Formula & Space group & Case & Method & Remark & Result \\
\hline
In5Al3As8 & R3m & Si substituting for As (site 3 of 8), 1 in 24 & r2SCAN+D3(BJ) & doubtful: it includes the strain energy of another functional's geometry & substitution energy E$_{sub}$ 2.10 eV \\
tetragonal calcium tungsten oxide & - & point defect Se$_{W}$, 25% Se & HSE06 & - & computed widest band gap in the vicinity of the Fermi level 5.945 eV; computed energy of the lowest unoccupied state relative to the highest occupied state 5.945 eV \\
Cs$_{3}$RbAu$_{2}$P$_{2}$ (cesium rubidium gold phosphide) & Pm, no. 6 & neutral point defect Au$_{Cs}$ (site 1 of 3), 32-atom cell, from the pure elements & PET-OMat-S (machine-learned potential) & - & formation energy 0.13 eV \\
Sr$_{2}$GeAsSb(010) slab & P-1, no. 2 & 14.0 Å film & PET-OMat-S (machine-learned potential) & - & surface energy σ 0.19 J/m^2 \\